Computed values

DFT (PBEsol) predicts that Zn at the Σ5 (001) twist grain boundary in fcc Ir (one solute atom per 0.74 nm²) (remark: the same calculation in r2SCAN missed its lab check) has a segregation energy at the most stable site, relative to a substitutional site in bulk Ir (negative = favorable segregation) of -0.35 eV.